Simulation summary

Compound, Case, Method, Minimum Re-Re interatomic distance in the cluster [Å], d_min to surface N [Å], net Bader charge of the cluster [e], net Hirshfeld spin moment of the cluster [Bohr magnetons], Cluster–substrate binding energy excluding the relaxation of the detached cluster (positive = bound) [eV]
GaN(10-10)-supported Re_3 cluster (bare support), lowest flat-lying form, r2SCAN+rVV10, 2.29, 1.94, 0.62, 1.0, 7.74